Calculated properties

SiO2 (amorphous, surface OH: 4.1 nm⁻²), band of the O-H stretch of hydrogen-bonded OH bonded to Si (the 3rd highest in wavenumber of 3 such; one mode per cell) at the reacting site before the step O-H* + SiMe3Cl → O-SiMe3* + HCl, lateral cell size 1.5 nm²
functional: GGA-PBEsol
remark: not checked against measurements; one small patch, and a learned potential made the glass; rough, from few k-points
integrated IR absorption intensity per cell, summed over both in-plane polarisations: 2700 km/mol

otherwise H-terminated Si(110), band of the twist of SiH2 bonded to Cl and Ge (one mode per cell) at the reacting site before the step SiH2Cl* → SiH* + HCl(g) (at two bonded surface atoms (Ge-SiH2Cl and Ge-H)), lateral cell size 1.3 nm²
functional: GGA-PBEsol
remark: not checked against measurements
out-of-plane IR intensity per cell: 0.0 km/mol

β-phase Si3N4 (0001) surface with areal densities of 6.0 NH2/nm² and 6.0 NH/nm², band of the C-C stretch of CH3 bonded to C (mixed with the wag of CH2 bonded to C and Si; one mode per cell) at the reacting site after the step N-H* + Si(nPr)Cl3 → N-Si(nPr)Cl2* + HCl, lateral cell size 1.5 nm²
functional: GGA-PBEsol
remark: not checked against measurements; the product may have lower forms
out-of-plane IR intensity per cell: 0.3 km/mol